Simulation summary

ordered Ta2.5Nb0.5Pt [P-4m2] by r²SCAN → Ta 5d partial density of states at the Fermi level per eV per Ta atom 1.13, Nb 4d partial density of states at the Fermi level per eV per Nb atom 1.41, Pt 5d partial density of states at the Fermi level per eV per Pt atom 0.54
Sr2Ag4In3Al [P-4m2] by r²SCAN → Sr 4d partial density of states at the Fermi level per eV per Sr atom 0.63, Ag 4d partial density of states at the Fermi level per eV per Ag atom 0.068, In 5s partial density of states at the Fermi level per eV per In atom 0.054, In 5p partial density of states at the Fermi level per eV per In atom 0.83, Al 3p partial density of states at the Fermi level per eV per Al atom 0.57
Sc3As [Pnma] by r²SCAN → Sc 3d partial density of states at the Fermi level per eV per Sc atom 0.62, As 4s partial density of states at the Fermi level per eV per As atom 0.005, As 4p partial density of states at the Fermi level per eV per As atom 0.030
ordered Hf0.5Zr0.5 [Pmma] by r²SCAN → Hf 5d partial density of states at the Fermi level per eV per Hf atom 0.57, Zr 4d partial density of states at the Fermi level per eV per Zr atom 0.60
Eu3GdAl8 [R3m] by r²SCAN → Eu 5d partial density of states at the Fermi level per eV per Eu atom 0.53, Eu 4f partial density of states at the Fermi level per eV per Eu atom 0.72, Gd 5d partial density of states at the Fermi level per eV per Gd atom 0.62, Gd 4f partial density of states at the Fermi level per eV per Gd atom 0.033, Al 3p partial density of states at the Fermi level per eV per Al atom 0.25
NbV2B6 [P6/mmm] by r²SCAN → Nb 4d partial density of states at the Fermi level per eV per Nb atom 0.48, V 3d partial density of states at the Fermi level per eV per V atom 1.33, B 2p partial density of states at the Fermi level per eV per B atom 0.085
Tl2MgRh3F12 [R-3m] by r²SCAN → Tl 6s partial density of states at the Fermi level per eV per Tl atom 0.003, Tl 6p partial density of states at the Fermi level per eV per Tl atom 0.016, Rh 4d partial density of states at the Fermi level per eV per Rh atom 1.08, F 2p partial density of states at the Fermi level per eV per F atom 0.078
Zn3Al [C2/m] by r²SCAN → Zn 3d partial density of states at the Fermi level per eV per Zn atom 0.010, Al 3p partial density of states at the Fermi level per eV per Al atom 0.29
Y2RhCuAl4 [Amm2] by r²SCAN → Y 4d partial density of states at the Fermi level per eV per Y atom 0.64, Rh 4d partial density of states at the Fermi level per eV per Rh atom 0.26, Cu 3d partial density of states at the Fermi level per eV per Cu atom 0.066, Al 3p partial density of states at the Fermi level per eV per Al atom 0.30
Sc3ZrIr4 [R-3m] by r²SCAN → Sc 3d partial density of states at the Fermi level per eV per Sc atom 0.24, Zr 4d partial density of states at the Fermi level per eV per Zr atom 0.38, Ir 5d partial density of states at the Fermi level per eV per Ir atom 0.47
La4Pt2Au3 [P-3m1] by r²SCAN → La 5d partial density of states at the Fermi level per eV per La atom 0.85, La 4f partial density of states at the Fermi level per eV per La atom 0.11, Pt 5d partial density of states at the Fermi level per eV per Pt atom 0.15, Au 5d partial density of states at the Fermi level per eV per Au atom 0.070
Fe14NiIr [Cmmm] by r²SCAN → Fe 3d partial density of states at the Fermi level per eV per Fe atom 0.43, Ni 3d partial density of states at the Fermi level per eV per Ni atom 0.19, Ir 5d partial density of states at the Fermi level per eV per Ir atom 0.26
Sr3PdAg2 [Pnma] by r²SCAN → Sr 4d partial density of states at the Fermi level per eV per Sr atom 0.52, Pd 4d partial density of states at the Fermi level per eV per Pd atom 0.11, Ag 4d partial density of states at the Fermi level per eV per Ag atom 0.024
TiTaRhAu [P4mm] by r²SCAN → Ti 3d partial density of states at the Fermi level per eV per Ti atom 0.68, Ta 5d partial density of states at the Fermi level per eV per Ta atom 0.34, Rh 4d partial density of states at the Fermi level per eV per Rh atom 0.43, Au 5d partial density of states at the Fermi level per eV per Au atom 0.057
La2HfZrP4 [P2/m] by r²SCAN → La 5d partial density of states at the Fermi level per eV per La atom 0.39, La 4f partial density of states at the Fermi level per eV per La atom 0.12, Hf 5d partial density of states at the Fermi level per eV per Hf atom 0.59, Zr 4d partial density of states at the Fermi level per eV per Zr atom 0.81, P 3p partial density of states at the Fermi level per eV per P atom 0.11
cubic Laves phase Au2Pb by r²SCAN → Au 5d partial density of states at the Fermi level per eV per Au atom 0.039, Pb 6s partial density of states at the Fermi level per eV per Pb atom 0.043, Pb 6p partial density of states at the Fermi level per eV per Pb atom 0.22
Y3CrAl3Si2 [P-62m] by r²SCAN → Y 4d partial density of states at the Fermi level per eV per Y atom 0.35, Cr 3d partial density of states at the Fermi level per eV per Cr atom 0.56, Al 3p partial density of states at the Fermi level per eV per Al atom 0.15, Si 3p partial density of states at the Fermi level per eV per Si atom 0.089
ScTi2NbN4 [P2/m] by r²SCAN → Sc 3d partial density of states at the Fermi level per eV per Sc atom 0.24, Ti 3d partial density of states at the Fermi level per eV per Ti atom 0.76, Nb 4d partial density of states at the Fermi level per eV per Nb atom 0.78, N 2p partial density of states at the Fermi level per eV per N atom 0.11
HfAuGa2 [P4/mmm] by r²SCAN → Hf 5d partial density of states at the Fermi level per eV per Hf atom 0.72, Au 5d partial density of states at the Fermi level per eV per Au atom 0.12, Ga 4s partial density of states at the Fermi level per eV per Ga atom 0.016, Ga 4p partial density of states at the Fermi level per eV per Ga atom 0.16
SrIrGe2 [Cmcm] by r²SCAN → Sr 4d partial density of states at the Fermi level per eV per Sr atom 0.30, Ir 5d partial density of states at the Fermi level per eV per Ir atom 0.48, Ge 4s partial density of states at the Fermi level per eV per Ge atom 0.046, Ge 4p partial density of states at the Fermi level per eV per Ge atom 0.31
Y2Ti4In3C3 [C2/c] by r²SCAN → Y 4d partial density of states at the Fermi level per eV per Y atom 0.44, Ti 3d partial density of states at the Fermi level per eV per Ti atom 0.69, In 5s partial density of states at the Fermi level per eV per In atom 0.019, In 5p partial density of states at the Fermi level per eV per In atom 0.15, C 2p partial density of states at the Fermi level per eV per C atom 0.057
ordered Ga0.625Al0.375 [C2/m] by r²SCAN → Ga 4s partial density of states at the Fermi level per eV per Ga atom 0.12, Ga 4p partial density of states at the Fermi level per eV per Ga atom 0.25, Al 3p partial density of states at the Fermi level per eV per Al atom 0.23
Ba3Al2Si3 [Cmcm] by r²SCAN → Ba 5d partial density of states at the Fermi level per eV per Ba atom 0.21, Al 3p partial density of states at the Fermi level per eV per Al atom 0.065, Si 3p partial density of states at the Fermi level per eV per Si atom 0.18
ZrCo2Pt [P4/mmm] by r²SCAN → Zr 4d partial density of states at the Fermi level per eV per Zr atom 0.21, Co 3d partial density of states at the Fermi level per eV per Co atom 0.77, Pt 5d partial density of states at the Fermi level per eV per Pt atom 0.081